| crystal | symmetry | functional | remark | lowest ω_opt(Γ) (< 0 if imaginary) [1/cm] |
|---|---|---|---|---|
| CrNbCN | R3m | PET-OMat-S (machine-learned potential) | - | 165.2 |
| Ti6WIr5 | Cmmm | PET-OMat-S (machine-learned potential) | - | 83.39 |
| In3Ga2P2As3 | Cm | GGA-PBEsol | - | 46.87 |
| Mn2Fe5 | P-1 | GGA-PBEsol | - | 176.2 |
| RbNaPb2As2 | P3m1 | GGA-PBEsol | - | 28.33 |
| Ta2WCu | P4/mmm | EAM (force field) | doubtful: it relaxed to a cell whose proportions differ from the given one's by over 8% | 106.1 |
| MgScHfFe | P4mm | GGA-PBEsol | - | 95.08 |
| Au6Ag5Cu | Immm | EAM (force field) | - | 54.90 |
| Rh3PtAl4 | P4/mmm | GGA-PBEsol | - | 61.86 |
| AgZnVO4 | I-4 | GGA-PBEsol | - | 57.62 |
| HfZrAsP | P-6m2 | PET-OMat-S (machine-learned potential) | - | 83.11 |
| MnPt3Cu | Cmcm | GGA-PBEsol | not the ground state | 68.22 |
| FeCo2Ni2 | I4mm | PET-OMat-S (machine-learned potential) | - | 116.6 |
| ScHfAu4 | C2/m | GGA-PBEsol | - | 74.62 |
| Y4CoPd | C2/c | GGA-PBEsol | - | 40.48 |
| Pt2Ag3 | R-3m | PET-MAD-S 1.6 (machine-learned potential) | - | 30.50 |
| Y5Te | P4/mmm | GGA-PBEsol | - | 59.10 |
| AuSn4Sb3 | Pmn21 | GGA-PBEsol | - | 19.49 |
| TiVSn | I4/mmm | PET-MAD-S 1.6 (machine-learned potential) | - | 89.59 |
| Ti2STe3 | Pm | rVV10 | - | 83.83 |
| CoPtCu2 | I-4m2 | EAM (force field) | - | 144.6 |
| Be2CdSe3 | Fdd2 | PET-OMAD-S+D3(BJ) (machine-learned potential) | - | 47.83 |
| Ca3Mg2In3 | Immm | PET-OMat-S (machine-learned potential) | - | 60.80 |
| Cd4ZnS3Se2 | Cm | PET-MAD-S 1.6 (machine-learned potential) | - | 39.20 |